crystal; system; method; remark; Voronoi atomic spin population ρ [electrons]
baddeleyite-type hafnium dioxide; carbon–scandium defect pair (C_O–Sc_Hf), charge +1, spin 1, on the O site with 3 Hf at a mean 2.08 Å, about C1 symmetry, nucleus: O with 3 Hf at 2.05 to 2.12 Å, 2.74 Å from the atom with the most spin; r²SCAN on HSE06 geometries; the ground state is unsure; 0.052